First-principles data

[r2SCAN] VNbF6 [Fm-3m, No. 225] (remark: not the ground state): max. atomic spin moment ms = 2.307 μ_B
[HISS] NbV2TiO8 [Pm, No. 6]: max. atomic spin moment ms = 1.442 μ_B